First-principles data

## wurtzite aluminium nitride (space group P63mc), Y_Al-Ge_Al complex, charge 0, spin 1/2, about C1 symmetry, nucleus: Al with 4 N at 1.87 to 1.90 Å, 3.17 Å from the atom with the most spin
HSE06 results
remark: this charge is never the stable one; the isotropic part lacks core polarization
isotropic ²⁷Al hyperfine coupling a: 20.5 MHz
axial ²⁷Al hyperfine coupling b (A∥ = a + 2b): 1.66 MHz

## amorphous gallium-zinc oxide (1:2 Ga:Zn), O atom (neighbours Zn at 1.91 Å (which has 4 O), Zn at 1.96 Å (3 O), Zn at 2.00 Å (4 O), Zn at 2.14 Å (4 O); 2.91 Å from the defect) at an O vacancy (charge +2; the missing O was bonded to 3 Zn; nearest metals Zn at 1.8 Å, Zn at 1.9 Å, Ga at 3.0 Å, Ga at 3.1 Å and Ga at 3.2 Å), 1 eV broadening, energy scale calibrated to ZnO's measured peak
LAK with a full core hole on r2SCAN geometries results
remark: not checked against measurements; a learned potential made the glass; includes a lasting rearrangement of the glass
peak cross-section of the O K-edge absorption (1st of 4 peaks): 1.27 Mb
peak cross-section of the O K-edge absorption (2nd of 4 peaks): 0.60 Mb
peak cross-section of the O K-edge absorption (3rd of 4 peaks): 0.54 Mb
peak cross-section of the O K-edge absorption (4th of 4 peaks): 0.50 Mb

## the gas-phase dissociative electron attachment e⁻ + AlCl2(dmp) → AlCl2 + dmp⁻, dmp: 3-dimethylaminopropyl
CCSD(T)//ωB97X-D3(BJ) results
remark: not checked against measurements
thermochemical threshold energy at 0 K: 4.78 eV

## reaction AlH3Cl* + RuCl3* → RuHCl3* + AlH2Cl* on the Al/Ru-terminated RuAl(110) surface
RPBE//rev-vdW-DF2 results
remark: this method puts whole depositions too far uphill
reaction energy (each species adsorbed separately): -1.34 eV

## ferroelectric orthorhombic (Pca2_1) Hf0.5Zr0.5O2(001) sandwiched between short-circuited Si-terminated CoSi2(001) electrodes, 8 cation planes thick, ordered alloy, fluorite-type CoSi2 strained to fit the film, abrupt single-domain model, polarization counted from cubic fluorite, with 1/2 O removed and 1/2 F added for each outermost cation at its top interface, polarized toward the top interface, at the interface that the polarization points away from
r2SCAN+rVV10 results
remark: not checked against measurements; the electrode is strained by up to 5.1%
areal density of contacts from the film's O to the electrode's Si: 7.6 per nm²
shortest length of contacts from the film's O to the electrode's Si: 1.67 Å
mean length of contacts from the film's O to the electrode's Si: 1.67 Å
areal density of contacts from the film's Zr to the electrode's Si: 7.6 per nm²
shortest length of contacts from the film's Zr to the electrode's Si: 3.18 Å
mean length of contacts from the film's Zr to the electrode's Si: 3.27 Å

## gaseous ZrCpMe3, name: (cyclopentadienyl)trimethylzirconium
binary-encounter-Bethe (BEB) theory on Hartree-Fock orbitals with an ωB97M-V threshold results
remark: not checked against measurements
total electron-impact ionization cross section at 10 eV: 0.505 Å²
total electron-impact ionization cross section at 12 eV: 2.07 Å²
total electron-impact ionization cross section at 15 eV: 4.52 Å²

## a vacancy of N at the 180° domain wall on (11-20) in wurtzite GaN, the armchair inversion boundary, charge +1, one defect per 114 Å² of wall, wall moving held flat
PBEsol on r2SCAN+rVV10 geometries results
remark: not checked against measurements
barrier for the same area of wall without the defect: 2.176 eV

## PdCu (space group Pm-3m), in tension along [111], other stresses relaxed
RPBE results
remark: the same calculation in r2SCAN missed its lab check; in r2SCAN an instability sets in before the peak
ideal tensile strength (first peak of the true stress): 14.4 GPa

## In2O3(111) (bixbyite, Ia-3, fluorinated surface, 3.4 F/nm²), ligand transfer F* + Hacac → acac* + HF, which hands acac to a top In atom (originally bonded to 3 O and 3 F), 1.78 nm² cell
rev-vdW-DF2//r2SCAN+rVV10 results
remark: not checked against measurements; the ligand ends on another atom
reaction energy (from the separated reactants to the separated products): -0.05 eV

## cubic diamond (carbon), Be_C defect, charge -1, spin 1/2, about C3v symmetry, nucleus: C with 4 C at 1.53 to 1.55 Å, 2.41 Å from the atom with the most spin, mean of 3 alike
r2SCAN on HSE06 geometries results
net spin on the atom (in its Voronoi cell): 0.038 electrons

## SiH3CH3 on tetragonal MoSi2(112), Si-terminated, precovered with C6H6 (1.8 nm⁻²), 1.65 nm² cell
RPBE//rev-vdW-DF2 results
remark: the same calculation in rev-vdW-DF2 missed its lab check on clean surfaces; the clean surface's cell may differ in width
change in adsorption energy from the clean surface (positive if weaker): 0.01 eV

## amorphous gallium-zinc oxide (1:5 Ga:Zn), O atom (of those within 4 Å) whose 1s level changes most at an O vacancy (charge +2)
r2SCAN with half a core hole results
remark: such values missed their lab check; a learned potential made the glass; some sites include a lasting rearrangement of the glass
onset of the O K-edge absorption (where the cross-section reaches 0.25 Mb, with 1 eV broadening, calibrated to ZnO's measured peak, mean over the 3 sites where it's bonded to 3 Zn): 531.31 eV
onset of the O K-edge absorption (where the cross-section reaches 0.25 Mb, with 1 eV broadening, calibrated to ZnO's measured peak, mean over the 7 sites where it's bonded to 4 Zn): 531.77 eV
centroid of the O K-edge absorption (over 528 to 548 eV, with 1 eV broadening, calibrated to ZnO's measured peak, mean over 29 sites): 538.90 eV
centroid of the O K-edge absorption (over 528 to 548 eV, with 1 eV broadening, calibrated to ZnO's measured peak, lowest of 29 sites): 538.53 eV
centroid of the O K-edge absorption (over 528 to 548 eV, with 1 eV broadening, calibrated to ZnO's measured peak, highest of 29 sites): 539.34 eV
scatter (1σ) of the centroid of the O K-edge absorption (over 29 sites): 0.20 eV

## rutile SnO2(110) hydroxylated to 4.7 terminal OH and 4.7 bridging OH per nm², C atom (in CH3In; bonded to 3 H and In) of the adsorbed product of the step O-H* + O-InMe2* → (O)2InMe* + CH4 (earlier: InMe3 binds at O-H and loses Me as CH4), coverage 0.78 per nm²
PBEsol ΔSCF on r2SCAN+rVV10 geometries results
remark: not checked against measurements; the product may have lower forms
core-level C 1s binding-energy shift (relative to C bonded to 3 H and In in gaseous InMe3): -0.10 eV

## transition state of the gas-phase oxidative addition IrCp + H2O → IrHCp(OH), singlet path
ωB97X-D3(BJ) results
magnitude of the imaginary frequency: 1152 cm-1
total Hirshfeld charge on the first reactant's atoms: 0.01 e

## the gas-phase addition WOF4 + SiCl(CH3)3 → W(Si(CH3)3(O))ClF4
ωB97X-D3(BJ) results
reaction entropy at 298 K and 1 bar: -154.9 J/(mol K)
zero-point contribution to the reaction enthalpy: 3.8 kJ/mol

## hydroxylated monoclinic HfO2(-111), with 2.3 terminal OH and 2.3 bridging OH per nm², C atom (bonded to 3 H and C) of intact adsorbed HNEtMe, coverage 0.76 per nm²
r2SCAN on r2SCAN+rVV10 geometries results
Bader charge of C (ground state): -0.07 e
Bader charge of C (with the core hole, counting its charge): -1.12 e
adsorbate's gain of Bader electrons with the core hole (which overstates the charge transfer): 0.09

## gold dialuminide (space group Fm-3m), vacancy-mediated chromium diffusion, on Al's site, paired with a vacancy of Al
PBEsol on r2SCAN geometries results
remark: not checked against measurements; activation energies built on it missed their lab check
migration barrier (in all three dimensions): 1.08 eV
top of the highest hop in which the guest moves (above the lowest guest-vacancy pair): 1.20 eV

## amorphous InGaZnO4 with a surface OH density of 6.9 nm⁻², band of the bend of OH bonded to Ga and In (the 2nd highest in wavenumber of 4 such; one mode per cell) at the reacting site before the step O-SiH2(NEt2)* + H2O → O-SiH2(OH)* + HNEt2 (earlier: SiH2(NEt2)2 binds at O-H and loses NEt2 as HNEt2), 1.2 nm² cell
rev-vdW-DF2 results
remark: not checked against measurements; one small patch, and a learned potential made the glass
infrared intensity (per cell, field normal to the surface): 8.1 km/mol

## isolated Sb adatom on single-layer MoTe2
PBEsol results
remark: the same calculation in r2SCAN+rVV10 missed its lab check on barriers; the search for paths was incomplete
hopping diffusion barrier in the easiest direction: 0.179 eV

## amorphous In-Ga-Zn-O (In:Ga:Zn = 5:1:3), In atom (bonded to 5 O; 2.61 Å from the defect) at an O vacancy holding one H (charge +1; as H on metal; the missing O was bonded to 2 In and 2 Zn; nearest metals In at 1.9 Å, Zn at 2.0 Å, Zn at 2.4 Å, In at 2.6 Å and Ga at 3.5 Å)
HSE06 on r2SCAN geometries results
remark: such values missed their lab check, which had only other elements; a learned potential made the glass; the sign means little, as η is near 1
quadrupole coupling C_Q of ¹¹⁵In: 256 MHz

## Ga on As's site near the interface of pseudomorphic In0.5Ga0.5As on InP(001), 1.0 Å into the In0.5Ga0.5As from interface 1, at a site bonded to 1 Ga + 3 In
HISS results
remark: one site in one model; one charge is only metastable; the same calculation in HSE06 missed its lab check
transition level above valence band of In0.5Ga0.5As (-1/-2): 1.02 eV

## amorphous In-Ga-Zn-O (In:Ga:Zn = 2:3:1), random O atom, defect-free
r2SCAN with half a core hole results
remark: such values missed their lab check; a learned potential made the glass
onset of the O K-edge absorption (where the cross-section reaches 0.25 Mb, with 1 eV broadening, calibrated to ZnO's measured peak, mean over the 3 sites where it's bonded to 1 In, 1 Ga and 1 Zn): 532.13 eV
centroid of the O K-edge absorption (over 528 to 548 eV, with 1 eV broadening, calibrated to ZnO's measured peak, mean over 64 sites): 538.90 eV
centroid of the O K-edge absorption (over 528 to 548 eV, with 1 eV broadening, calibrated to ZnO's measured peak, lowest of 64 sites): 538.40 eV
centroid of the O K-edge absorption (over 528 to 548 eV, with 1 eV broadening, calibrated to ZnO's measured peak, highest of 64 sites): 539.53 eV
scatter (1σ) of the centroid of the O K-edge absorption (over 64 sites): 0.27 eV
centroid of the O K-edge absorption (over 528 to 548 eV, with 1 eV broadening, calibrated to ZnO's measured peak, mean over the 7 sites where it's bonded to 2 Ga and 1 Zn): 539.12 eV

## cubic yttrium(III) oxide (space group Ia-3), Zr_Y defect, charge 0, spin 1/2, on the Y site with 6 O at a mean 2.28 Å, about C3 symmetry, nucleus: O with 4 Y at 2.24 to 2.31 Å, 4.09 Å from the atom with the most spin, mean of 3 alike
HSE06 results
principal ¹⁷O hyperfine value (smallest in size): -6.20 MHz
principal ¹⁷O hyperfine value (middle in size): -6.24 MHz
principal ¹⁷O hyperfine value (largest in size): -11.7 MHz
core-polarization part of the isotropic ¹⁷O hyperfine coupling: 1.19 MHz

## bare Ru(0001), band of the N-H stretch of NH bonded to three Ru (one mode per cell) at the reacting site after the step NH2* → NH* + H* (earlier: NH2 is adsorbed alone), 1.0 nm² cell
r2SCAN+rVV10 results
remark: such values missed their lab check in r2SCAN+rVV10; the product may have lower forms
harmonic wavenumber: 3441 cm-1
anharmonic wavenumber (Morse estimate): 3272 cm-1
harmonic wavenumber with D in place of H: 2517 cm-1